At the RPBE//rev-vdW-DF2 level, the reaction SiH4* → SiH3* + H* on Mo(321) precovered with 10.8 F per nm² (1.11 nm² cell) (remark: the saddle has no imaginary mode on a rigid slab; the layer rearranges into a higher form than its reference, and a lower one may exist) shows a transition-state energy relative to the gas-phase reactant of 0.23 eV.
According to rev-vdW-DF2, the reaction Ir(EtCp)(chd)* → Ir(cyclo[C(CHCH3)CHCHCHCH])(chd)* + H* on Ir(111) precovered with 5.6 NH per nm² (1.61 nm² cell, chd: 1,3-cyclohexadiene) (remark: this method missed its lab check on clean surfaces' barriers; the barrier may be too high, as the path starts above the reactants' lowest state; counts from the reactant's rearranged layer; the top may be too high, as its layer is in a higher form than the reactant's; the search may have missed a lower arrangement of the layer) has a transition-state energy relative to the gas-phase reactant of 0.60 eV.